First-principles data

Hg18GeS20 (P-42m)
functional: r2SCAN+rVV10
total magnetic moment per atom: 0.0 μB/atom